Computed values

At the PBE level, Rb$_4$P$_3$Br$_3$ [#8] shows a calculated smallest direct gap of 1.999 eV.